Computed values

r²SCAN+rVV10 predicts that an MFM capacitor at V = 0 (film: Pca21 Hf₀.₅Zr₀.₅O₂ (001), both electrodes: IrO₂ (100) with O termination) (8 cation planes thick, ordered alloy, rutile IrO2 strained to fit the film, abrupt single-domain model, polarization counted from cubic fluorite, with 1/2 O removed and 1/2 F added for each outermost cation at its top interface, polarized toward the top interface, at the interface that the polarization points toward) (remark: not checked against measurements; an electrode reconstructed; the film became distorted at an interface; the film reconstructed here) has a maximum vertical offset Δz of the film's O from its outermost cations (positive toward the electrode) of 1.20 Å.